amorphous gallium-zinc oxide (1:1 Ga:Zn), O atom (neighbours Ga at 1.86 Å (which has 3 O), Ga at 1.89 Å (4 O), Zn at 2.02 Å (4 O); 3.23 Å from the defect) at an O vacancy holding one H (charge 0; as H on metal; the missing O was bonded to 2 Ga and 1 Zn; nearest metals Zn at 1.8 Å, Ga at 1.9 Å, Ga at 2.1 Å, Zn at 3.4 Å and Ga at 3.5 Å) by DFT-r2SCAN (remark: not checked against measurements; a learned potential made the glass; this form is never the stable one in HSE06) → ¹⁷O isotropic hfcc -49.3 MHz, ¹⁷O hyperfine principal value (smallest in magnitude) -40.1 MHz, intermediate-magnitude principal value of the ¹⁷O hyperfine tensor -40.2 MHz, principal value of A(¹⁷O) with the largest magnitude -67.7 MHz
amorphous indium-zinc oxide (1:1 In:Zn), O atom (neighbours Zn at 1.99 Å (which has 4 O), Zn at 2.01 Å (4 O), Zn at 2.02 Å (3 O), In at 2.16 Å (6 O); 2.89 Å from the defect) at an O vacancy (charge +1; the missing O was bonded to 1 In and 2 Zn; nearest metals Zn at 1.7 Å, Zn at 1.9 Å, In at 2.4 Å, In at 3.4 Å and Zn at 3.6 Å) by LAK on r2SCAN geometries (remark: not checked against measurements; a learned potential made the glass; it may ionize in a larger cell; this form is never the stable one in HSE06) → ¹⁷O isotropic hfcc -31.5 MHz, ¹⁷O hyperfine principal value (smallest in magnitude) -25.1 MHz, intermediate-magnitude principal value of the ¹⁷O hyperfine tensor -25.3 MHz, principal value of A(¹⁷O) with the largest magnitude -44.1 MHz